{"compound": "Ta₂TiWCo₈", "space_group": "P-4m2, no. 115", "system": "pressurized to 4 GPa", "method": "EAM (force field)", "volume [Å³ per atom]": 12.7}
{"compound": "cobalt disilicide (CoSi₂)", "space_group": "P6/mmm, no. 191", "method": "OFR2", "formation energy [eV per atom]": 0.41, "experiment": "CoSi2 (Fm-3m): formation enthalpy -0.356 eV/atom (298 K)"}
{"compound": "neptunium triiodide (NpI₃)", "space_group": "P6₃/m, no. 176", "method": "PBEsol+U", "remark": "not the ground state", "net magnetic moment [μB per atom]": 1.00}
{"compound": "Ni3AlGe2", "space_group": "P4/mmm", "system": "at 2.5 GPa", "method": "LDA", "density of states within about 0.2 eV of the Fermi level [states/eV per atom]": 0.400}
{"compound": "Ge₂H₇NS", "space_group": "Cc, no. 9", "method": "HSE06", "mean electron effective mass [electron masses]": 0.59}
{"compound": "ordered ZnS₀.₆Se₀.₄", "space_group": "R3m, no. 160", "method": "mBJ", "mean electron effective mass [electron masses]": 0.24}
{"compound": "NaSnCl3", "space_group": "Pm", "method": "PBEsol", "volume [Å³ per atom]": 32.2}
{"compound": "bilayer strontium ruthenate (Sr₃Ru₂O₇)", "space_group": "I4/mmm, no. 139", "system": "ε_biax = +2% in the (110) plane", "method": "MACE-MPA-0 (machine-learned potential)", "energy relative to the unstrained cell [meV/atom]": 6.807, "mean in-plane stress, positive in tension [GPa]": 3.961}
{"compound": "Ni₅Cu", "space_group": "P-6m2, no. 187", "system": "ε_biax = +1.5% in the (0001) plane", "method": "LDA", "net magnetic moment [μB per atom]": 0.45}
{"compound": "C₂N₄O₄S₃", "space_group": "C2/c, no. 15", "system": "ε_biax = -3% in the (001) plane", "method": "rVV10", "energy relative to the unstrained cell [meV/atom]": 3.020, "mean in-plane stress, positive in tension [GPa]": -1.198}
{"compound": "C6H4BClF3PO2", "space_group": "C2/c", "method": "rVV10", "remark": "doubtful", "hole mass (harmonic mean over directions) [m_e]": 5.657}
{"compound": "MnPdSeS₃", "space_group": "Cm, no. 8", "system": "+1.6% uniaxial deformation along [010], cell otherwise fixed", "method": "r²SCAN+rVV10", "net magnetic moment [μB per atom]": 0.49}
{"compound": "Rh₄Ni₃", "space_group": "Cm, no. 8", "method": "PET-OMat-S (machine-learned potential)", "volume [Å³ per atom]": 12.8}
{"compound": "Sc₃P₂Bi", "space_group": "P6₃/mmc, no. 194", "system": "-4.5% uniaxial strain parallel to [0001]", "method": "r2SCAN", "remark": "doubtful: the average over energy may be far from the value at the Fermi level itself, and can even change the other way", "density of states within about 0.4 eV of the Fermi level [states/eV per atom]": 0.330}
{"compound": "ScTiCu", "space_group": "Cmmm", "method": "optB88-vdW", "remark": "doubtful", "net magnetic moment [μB per atom]": 0.00}
{"compound": "La₄BiS₇", "space_group": "P-4m2, no. 115", "system": "pressurized to 4 GPa", "method": "r2SCAN", "volume [Å³ per atom]": 23.1}
{"compound": "GdRu₂Si₂", "space_group": "I4/mmm, no. 139", "method": "PBEsol+DMFT", "largest lasting moment of a d shell in the paramagnet [μB]": 0.045, "largest instantaneous moment of a d shell [μB]": 1.426, "mass enhancement of the quasiparticles": 1.073}
{"compound": "ScMnPb", "space_group": "P4/nmm, no. 129", "method": "MS-PBEl", "density of states within about 0.2 eV of the Fermi level [states/eV per atom]": 0.718, "spin polarisation near the Fermi level [%]": -33.73, "largest spin moment on one atom [μB]": 3.560}
{"compound": "LiICl₂", "space_group": "P6₃/mmc, no. 194", "method": "LDA", "calculated smallest direct gap [eV]": 0.227}
{"compound": "Ba₄AsTe₃", "space_group": "Pm-3m, no. 221", "system": "at the lattice parameters of Ba₄AsSe₃", "method": "PET-MAD-S 1.6 (machine-learned potential)", "shear modulus (Hill average) [GPa]": 22.63, "Young's modulus (Hill average) [GPa]": 59.61, "elastic constant C11 [GPa]": 134.4, "elastic constant C12 [GPa]": 14.19, "elastic constant C44 [GPa]": 10.12, "Poisson's ratio (Hill average)": 0.317}
{"compound": "Sc₅Sb₄Se", "space_group": "I4/m, no. 87", "method": "r²SCAN+SOC", "remark": "doubtful: it includes the strain energy of another functional's geometry", "formation energy [eV per atom]": -1.28}
{"compound": "RhAl₅", "space_group": "P4/mmm, no. 123", "method": "PBEsol", "volume [Å³ per atom]": 15.3}
{"compound": "Sn₄HfS₄Se₆", "space_group": "P3m1, no. 156", "system": "at the lattice parameters of Sn₄GeS₄Se₆", "method": "HSE06+D3", "calculated smallest direct gap [eV]": 1.811, "hole mass (harmonic mean over directions) [m_e]": 0.530}
{"compound": "PZO (PbZrO₃)", "space_group": "R-3, no. 148", "method": "TM", "calculated smallest direct gap [eV]": 3.602}
{"compound": "C₄H₆I₂N₂Zn", "space_group": "Cmcm, no. 63", "system": "pressurized to 8 GPa", "method": "RS-DDH", "calculated band gap [eV]": 4.98}
{"compound": "CrRuP", "space_group": "Pnma, no. 62", "system": "ε_biax = +0.8% in the (001) plane", "method": "HSE06", "net magnetic moment [μB per atom]": 0.00}
{"compound": "PdGe₄", "space_group": "P3₁21, no. 152", "method": "PBEsol", "bulk modulus [GPa]": 93}
{"compound": "YbAu₂", "space_group": "Fd-3m, no. 227", "method": "PET-OMat-S (machine-learned potential)", "longitudinal speed of sound in a polycrystal [km/s]": 2.937, "transverse speed of sound in a polycrystal [km/s]": 1.024, "elastic Debye temperature [K]": 126.3}
{"compound": "TaFeRh₆", "space_group": "P4/mmm, no. 123", "method": "LDA", "remark": "doubtful: it includes the strain energy of another functional's geometry", "formation energy [eV per atom]": -0.28}
{"compound": "K₄WO₅", "space_group": "I4, no. 79", "system": "ε_biax = +1% in the (110) plane", "method": "r²SCAN-L", "mean electron effective mass [electron masses]": 0.73}
{"compound": "Th₄N₂Bi₂SO", "space_group": "C222, no. 21", "system": "ε_biax = +0.5% in the (100) plane", "method": "PBEsol", "calculated band gap [eV]": 0.16}
{"compound": "Eu₂O₂Te", "space_group": "P-3m1, no. 164", "method": "MACE-MPA-0 (machine-learned potential)", "remark": "without LO-TO splitting", "highest zone-center phonon frequency [cm⁻¹]": 340}